The (11-20) surface of rhombohedral RuIrNi2Al4 [R-3m] (thickness t = 6.2 Å) was studied in r²SCAN, where its surface energy equals 1.87 J/m². hexagonal Co5Ni [P-62m] was studied in PET-OMat-S (machine-learned potential), where its shear modulus (Hill average) equals 95.16 GPa, its Young's modulus (Hill average) equals 236.6 GPa, its elastic constant C11 equals 288.8 GPa, its elastic constant C12 equals 100.6 GPa, its elastic constant C13 equals 67.56 GPa and its elastic constant C33 equals 332.6 GPa. Within HSE06, a substitutional Sc impurity at the Sr site (14-fold site) in hexagonal Ba2Sr3InGa5 [P-6m2] (sublattice concentration 1/12) is found to have a substitution energy of 0.60 eV. The (001) surface of monoclinic La2Pd2Au3 [C2/m] (thickness t = 13.4 Å) was studied in r²SCAN, where its calculated band gap equals 0.00 eV. Within PBEsol, monoclinic IrPt2PdSi4 [Pm] is found to have a density of states within about 0.4 eV of the Fermi level of 0.231 states/eV per atom. Within r²SCAN, the (111) surface of cubic Se (selenium) [Pm-3m] (thickness t = 16.1 Å) is found to have a mean distance to the nearest neighbour of 2.730 Å, a distance between the film's outermost nuclei of 14.00 Å and a shortest distance between two atoms of 2.675 Å. tetragonal Y4Mn3Re3Ni2Si8 [I-42m] was studied in PBEsol+DMFT, where its largest lasting moment of a d shell in the paramagnet equals 2.616 μB and its largest instantaneous moment of a d shell equals 2.992 μB. A neutral Nb-on-W antisite in Nb4WC2N3 [P-6m2] (40-atom cell, from the pure elements) was studied in HSE06 (remark: doubtful: it includes the strain energy of another functional's geometry), where its defect formation energy equals -2.16 eV. The (100) surface of monoclinic Pb2CdSeTe2 [C2/m] (thickness t = 13.0 Å) was studied in TM, where its electron affinity equals 3.62 eV. Within HSEsol, a neutral Si vacancy defect (site 2 of 5) in trigonal SnSi11 [P31m] (36-atom supercell) (remark: doubtful) is found to have a net spin moment of the cell of 0.000 μB. The (0001) surface of trigonal Rh2Pd [P-3m1] (thickness t = 13.2 Å) was studied in HSE06 (remark: doubtful: it includes the strain energy of another functional's geometry), where its surface energy equals 2.47 J/m². A (11-20) film of TiAgIn (about 9 Å thick, with Hg for the outermost Ag) was studied in r²SCAN, where its density of states within about 0.2 eV of the Fermi level equals 0.834 states/eV per atom. Within r²SCAN, the (110) surface of tetragonal Mg3VRh4 [P4/mmm] (thickness t = 10.8 Å) is found to have a net moment of 0.08 μB per atom. A substitutional Ru impurity at the Fe site (next to 5 Co and 3 Fe) in rhombohedral Fe5Co3 [R-3m] (sublattice concentration 1/20) was studied in r²SCAN, where its density of states within about 0.4 eV of the Fermi level equals 0.327 states/eV per atom, its spin polarisation near the Fermi level equals -13.63 %, its net spin moment of the cell equals 75.71 μB and its largest spin moment on one atom equals 3.025 μB. A thin film exposing the (010) face of MoPt2Si2Ge (film thickness ~9 Å, plane indexed on the ordered lattice, Sn replacing the outermost Si atoms) was studied in LDA, where its density of states within about 0.2 eV of the Fermi level equals 0.873 states/eV per atom. A neutral Si vacancy defect (next to 3 Co, 4 Hf, 1 Si and 1 Zr) in orthorhombic Hf2ZrCo2Si3 [Cmcm] (48-atom supercell) was studied in PBEsol, where its density of states within about 0.4 eV of the Fermi level equals 0.753 states/eV per atom. Ag substituting for Mg in Mg2GeO4 [Fd-3m] (1 in 16) was studied in HSE06 (remark: doubtful: it includes the strain energy of another functional's geometry), where its substitution energy equals 7.42 eV. Within r²SCAN, a substitutional Hf impurity at the Ti site (site 2 of 4) in monoclinic Ti5NbC3 [C2/m] (sublattice concentration 1/20) is found to have a lattice constant a of 9.580 Å, a lattice constant b of 7.101 Å, a lattice constant c of 7.874 Å, a mean distance from the doped site to its 3 nearest neighbours of 2.224 Å and a change in volume per atom of 0.960 %. Tl2HgSe2 [Pbam] was studied in r²SCAN, where its mean electron mass equals 0.31 electron masses. Within r²SCAN, tetragonal TaRh2Ni [P4/mmm] is found to have a lattice constant a of 3.852 Å and a lattice constant c of 3.691 Å. Within PBEsol, trigonal CuSnSb [P3m1] is found to have an energy of formation of 0.05 eV per atom. Within HSE06, tetragonal ZnGa2SiAs4 [I-42m] is found to have a bulk modulus of 74 GPa. Within MVS, a substitutional Ag impurity at the Ni site in cubic AuNiBi [F-43m] (sublattice concentration 1/8) is found to have a density of states within about 0.4 eV of the Fermi level of 0.493 states/eV per atom. A substitutional Sb impurity at the Pb site (8-fold site) in orthorhombic PbZrO3 (lead zirconium oxide) [Pbam] (sublattice concentration 1/8) was studied in HSE06, where its calculated widest gap near the Fermi level equals 2.653 eV and its calculated gap between filled and empty levels equals 0.000 eV.